Crystal  System  Theory  Remark  Gain ΔN_s in sphere-integrated s-state occupation, referenced to the same atom in the defect-free system
amorphous InGaZnO4 (cooled at 270 K/ps)  Ga atom (with a share of the trapped electrons; neighbours O at 1.86, 1.87 and 1.88 Å; nearest metal Zn at 2.54 Å; 1.76 Å from the defect) at an O vacancy (charge 0; the missing O was bonded to 2 Ga and 1 Zn; nearest metals Zn at 1.6 Å, Ga at 1.8 Å, Ga at 1.8 Å, Zn at 3.2 Å and In at 3.4 Å)  r2SCAN meta-GGA  a learned potential made the glass  0.05